First-principles data

rock salt LiF
functional: DD-r2SCANH
calculated electronic band gap: 15.86 eV
measured: band gap 14.2 eV (single crystal, direct)